Task: estimate the r2SCAN+rVV10 result for Cl substituting for S (next to 4 Cd) in CdZnSSe (P3m1) (25% Cl) (remark: doubtful).
Answer: total magnetic moment per cell 0.156 μ_B and largest on-site spin moment 0.042 μ_B